SevenNet-0 (machine-learned potential) predicts that F on the O site (F_O) in MgZnO2 (P-4m2) (1 out of 16) has a substitution energy of 0.06 eV.
r2SCAN predicts that Pd substituting for Rh in Zr2Rh (I4/mcm) (1 in 8) has a substitution energy of 0.34 eV.
LDA gives Sb on the Se site (Sb_Se) in ZrSeTe (P-6m2) (1 out of 8) (remark: doubtful: it includes the strain energy of another functional's geometry) a substitution energy of 1.78 eV.
PBEsol gives vanadium on the Sb site in TaSbO5 (Amm2) (1 out of 4) (remark: doubtful: it includes the strain energy of another functional's geometry) a substitution energy of -4.63 eV.
LAK predicts that Ru on the Pt site (Ru_Pt) (next to 5 Al, 3 Cu and 3 Pt) in Pt2CuAl2 (P3m1) (1 out of 12) (remark: doubtful: it includes the strain energy of another functional's geometry) has a substitution energy of 1.45 eV.
MACE-MPA-0 (machine-learned potential) predicts that P substituting for S (site 3 of 3) in Sn2S3Se (Imm2) (1 in 12) has a substitution energy of 1.65 eV.
PET-OMat-S (machine-learned potential) gives Ga on the Cd site (Ga_Cd) in CdPtF6 (R-3) (1 out of 4) a substitution energy of -0.38 eV.
PET-OMAD-S (machine-learned potential) predicts that Ga on the Ge site (Ga_Ge) in GeSi3 (R3m) (1 out of 7) has a substitution energy of 0.27 eV.
PBEsol gives Ge substituting for As in Ru4AsP (P4mm) (1 in 4) a substitution energy of -0.02 eV.
PBE+D3(BJ) predicts that P on the S site (P_S) in 1T-TaS2 (1 out of 18) has a substitution energy of 1.43 eV.
RPBE predicts that P on the B site (P_B) in perovskite-type LaRh3B (1 out of 8) (remark: doubtful: it includes the strain energy of another functional's geometry) has a substitution energy of -0.65 eV.
PET-OMat-S (machine-learned potential) predicts that Re substituting for W in CoWP (Pnma) (1 in 8) has a substitution energy of 0.29 eV.
PET-OMat-S (machine-learned potential) gives Al substituting for Ge in Si2GeO6 (C2) (1 in 4) a substitution energy of -2.00 eV.
LDA gives Cd substituting for Ga in GaBAs2 (R3m) (1 in 7) (remark: doubtful: it includes the strain energy of another functional's geometry) a substitution energy of 1.23 eV.
PBE predicts that Zn on the Al site (Zn_Al) in Nb6AlSiC4 (P-6m2) (1 out of 4) has a substitution energy of 0.44 eV.
PBE gives Cl on the O site (Cl_O) in LaOH (P4/nmm) (1 out of 8) a substitution energy of 3.67 eV.
PBEsol gives Ag on the Au site (Ag_Au) (2-fold site) in Au2P3 (C2/m) (1 out of 12) a substitution energy of 0.30 eV.
MACE-MPA-0 (machine-learned potential) gives Al on the Si site (Al_Si) in MgHfSi2O7 (C2) (1 out of 6) a substitution energy of 0.93 eV.
PBEsol predicts that O on the N site (O_N) (site 2 of 3) in HfZrTiN3 (C2) (1 out of 15) has a substitution energy of -1.54 eV.
PET-OMAD-S (machine-learned potential) gives As on the Si site (As_Si) in Ta6AlSiC4 (P-6m2) (1 out of 4) a substitution energy of 0.25 eV.
PET-OMat-S (machine-learned potential) predicts that Al on the Si site (Al_Si) in Ge5Si (P3m1) (1 out of 4) has a substitution energy of 0.17 eV.
PBE predicts that S on the N site (S_N) (site 1 of 3) in Hf3CN2 (P2/m) (1 out of 8) (remark: doubtful: it includes the strain energy of another functional's geometry) has a substitution energy of 2.61 eV.
PBEsol gives a Ru substitutional (Ru_Co) in fcc Co (1 out of 27) a substitution energy of 0.85 eV.
PET-OMAD-S (machine-learned potential) gives Ge on the Sb site (Ge_Sb) in Al2AsSb (R3m) (1 out of 7) a substitution energy of 0.63 eV.